Simulation summary

Calculations on Zn₅SeTe₄ in R3̄m with DFT-PBEsol yield a Hill shear modulus of 24.44 GPa, a Hill-averaged Young's modulus of 65.39 GPa, an elastic constant C11 of 98.91 GPa, an elastic constant C12 of 51.16 GPa, an elastic constant C13 of 51.74 GPa and an elastic constant C33 of 98.05 GPa.
Calculations on ZnIn₂SnN₄ in I4̄ ([100]–[001] shear strain: +2.25%) with DFT-r2SCAN yield a softest optical mode frequency at q = 0 (negative if unstable) of 128.2 1/cm.
Calculations on NaNbS₃ in Amm2 with DFT-PBEsol yield a theoretical band gap of 0.00 eV.
Calculations on Ta4Nb in P-1 with AM05 yield a D(E) averaged from about 0.4 eV below to about 0.4 eV above E_F of 1.369 states/eV per atom.
With DFT-HSE06, we obtain for CaLaPdZn in F-43m (on the lattice of CaLaPdAu) a theoretical band gap of 0.00 eV.
With DFT-HSE06, we obtain for Rb₂PdF₃Cl in Amm2 ([001]–[010] shear strain: +4.5%) a theoretical band gap of 3.71 eV.
Calculations on Cu₂HgSiSe₄ in I4̄2m with DFT (LDA) yield a softest optical mode frequency at q = 0 (negative if unstable) of 35.83 1/cm.
Calculations on Tl₄H₄TeSe₃ in P1 with N12 (remark: doubtful: it includes the strain energy of another functional's geometry) yield an enthalpy of mixing ΔH_mix from the P1̄ end members TlHSe and TlHTe of 3.691 meV/atom.